crystal; system; theory; remark; result
low-density amorphous InGaZnO₄ (4.75 g/cm³); "Ga atom (bonded to 4 O; 2.35 Å from the defect) at interstitial H (charge -1; as a hydroxyl; nearest metals Ga at 2.4 Å, Ga at 2.5 Å, Zn at 2.5 Å, Zn at 3.2 Å and In at 3.4 Å)"; DFT (r2SCAN); "not checked against measurements; a learned potential made the glass; metals trap two of the electrons, and in HSE06 such forms are almost never as stable as charge +1; includes a lasting rearrangement of the glass; without the cell's charged background, about 0.2 eV higher per unit of positive charge; with the core hole its sign may differ"; "initial-state Ga 1s core-level shift (CLS) from the mean Ga binding energy in the defect-free film 0.53 eV; Ga 1s binding energy shift without final-state effects, relative to the same atom in the absence of the defect 0.74 eV"
amorphous SiO₂ with 4.1×10¹⁴ OH/cm²; "reaction [C4H9O3P]H* + Ru(EtCp)2 → [C4H9O3P]Ru(EtCp)* + EtCpH (Ru(EtCp)2 = bis(ethylcyclopentadienyl)ruthenium) at a full inhibitor layer of butylphosphonic acid (bound by BuPO3H2 + OH* → PC4H10O3* + H2O; 3.4 per nm²), 1.45 nm² supercell"; HSE06-D3(BJ)//r2SCAN+rVV10; "not checked against measurements; one patch of a glass that a learned potential made; the slab has a lower form"; reaction energy before product desorption, relative to the separated reactants 1.17 eV